DFT results

compound; symmetry; system; functional; remark; computed band gap [eV]; experiment
V6IrGa; Pm-3; -; r2SCAN; -; 0.00; -
Zr2Co2Zn; C2/m; -; SOGGA; -; 0.00; -
monoclinic Cu₂CdSnS₂Te₂; No. 5; -; TASK; -; 0.55; -
Sc4TiVPd6; C2/m; -; r2SCAN+rVV10; doubtful; 0.00; -
4H-Cu; P63/mmc; -; LDA; -; 0.00; Cu (Fm-3m): band gap = 0 eV (a metal, no gap)
LiRh2Si; Fm-3m; -; HISS; -; 0.00; -
trigonal Ga₂TeS; No. 164; shear strain of +2.25% between the [11̄00] and [0001] directions; HSEsol; -; 1.44; -
orthorhombic In₄GaAsSb₄; No. 44; biaxial ε_∥ = -1.2%, (001) plane; HSE06; -; 0.21; -